Calculated properties

r2SCAN gives monoclinic CrMnAsP (Pm) (superlattice with a 1 + 1 repeat) (remark: doubtful: it includes the strain energy of another functional's geometry) an energy of formation of -0.33 eV/atom.